At the AM05 level, the AlZr<sub>2</sub>N (10-10) surface in P6<sub>3</sub>/mmc (11.2-Å-thick slab) shows a density of states within about 0.2 eV of the Fermi energy of 0.661 states/eV per atom.
At the PBE level, the Ru<sub>2</sub>WZr<sub>3</sub>Si<sub>3</sub> (010) surface in Amm2 (5.9-Å-thick slab) shows a density of states within about 0.2 eV of the Fermi energy of 0.954 states/eV per atom.
At the LDA level, the (001) surface of C54 TiSi2 in Fddd (10.7 Å film) shows a density of states within about 0.2 eV of the Fermi energy of 0.545 states/eV per atom.
At the PBEsol level, the Sn<sub>4</sub>CuAu<sub>3</sub> (100) surface in C2/m (16.1-Å-thick slab) (remark: doubtful) shows a density of states within about 0.2 eV of the Fermi energy of 0.447 states/eV per atom.
According to PBEsol, SnSi<sub>2</sub>Ge<sub>3</sub> in P3m1 (remark: doubtful) has a density of states within about 0.2 eV of the Fermi energy of 0.056 states/eV per atom.
At the PBE level, VTiSi<sub>4</sub> in F222 shows a density of states within about 0.2 eV of the Fermi energy of 0.336 states/eV per atom.
At the PBEsol level, the AlGa<sub>3</sub>SrBa (11-20) surface in P3m1 (8.8-Å-thick slab) shows a density of states within about 0.2 eV of the Fermi energy of 0.796 states/eV per atom.
At the LDA level, the beta-tin (100) surface (11.9-Å-thick slab) shows a density of states within about 0.2 eV of the Fermi energy of 0.561 states/eV per atom.
According to PW91, the AgZr<sub>2</sub> (001) surface in I4/mmm (6.0-Å-thick slab) has a density of states within about 0.2 eV of the Fermi energy of 1.749 states/eV per atom.
At the PBE+D3(BJ) level, the (11-20) surface of Sn4C3Ge in R3m (9.4 Å film) (remark: doubtful) shows a density of states within about 0.2 eV of the Fermi energy of 0.178 states/eV per atom.
At the r2SCAN level, Ni<sub>3</sub>Pt in C2/m shows a density of states within about 0.2 eV of the Fermi energy of 1.130 states/eV per atom, a spin polarization near E<sub>F</sub> of -74.68 % and a maximum site-projected spin moment of 0.913 Bohr magnetons.
According to r2SCAN, NbMoCN in P3m1 has a density of states within about 0.2 eV of the Fermi energy of 0.296 states/eV per atom and a mean Fermi velocity ⟨v<sub>F</sub>⟩ of 3.526 10⁵ m/s.
At the PBEsol level, tetragonal diplatinum silicide shows a density of states within about 0.2 eV of the Fermi energy of 0.249 states/eV per atom and a mean Fermi velocity ⟨v<sub>F</sub>⟩ of 10.55 10⁵ m/s.
According to PBE, the (100) surface of CGeSi4 in Imm2 (7.2 Å film) has a density of states within about 0.2 eV of the Fermi energy of 0.269 states/eV per atom.
According to BLYP, the titanium monosulfide (11-20) surface in P-6m2 (8.2-Å-thick slab) has a density of states within about 0.2 eV of the Fermi energy of 0.924 states/eV per atom.
According to PBEsol, the (110) surface of fluorite-type Al2Cu in Fm-3m (6.1 Å film) (remark: doubtful) has a density of states within about 0.2 eV of the Fermi energy of 0.412 states/eV per atom.
At the r2SCAN level, the Al<sub>4</sub>CuPt (11-20) surface in R-3m (6.2-Å-thick slab) (remark: doubtful) shows a density of states within about 0.2 eV of the Fermi energy of 0.383 states/eV per atom.
At the rVV10 level, the anti-NiAs-type niobium nitride (10-10) surface (5.1-Å-thick slab) shows a density of states within about 0.2 eV of the Fermi energy of 0.834 states/eV per atom.
At the PBEsol level, the dicalcium nitride (11-20) surface in R-3m (10.7-Å-thick slab) shows a density of states within about 0.2 eV of the Fermi energy of 0.362 states/eV per atom.
According to PBEsol, the Cu<sub>2</sub>La (10-11) surface in P6/mmm (10.5-Å-thick slab) has a density of states within about 0.2 eV of the Fermi energy of 0.804 states/eV per atom.
According to LDA, a (10-10)-oriented film of ordered W<sub>0.5</sub>Mo<sub>0.5</sub>Ge (t ≈ 8 Å, outermost Ge atoms replaced with P) has a density of states within about 0.2 eV of the Fermi energy of 0.799 states/eV per atom.
At the r2SCAN level, the B2 RuAl (110) surface (8.5-Å-thick slab) shows a density of states within about 0.2 eV of the Fermi energy of 0.821 states/eV per atom.
At the PBEsol level, a (010)-oriented film of SnInAg<sub>2</sub> (~10 Å thick, indexed on the ordered crystal's axes) shows a density of states within about 0.2 eV of the Fermi energy of 0.388 states/eV per atom.
According to PBEsol, the rutile-type palladium(II) fluoride (100) surface (7.2-Å-thick slab) has a density of states within about 0.2 eV of the Fermi energy of 0.791 states/eV per atom.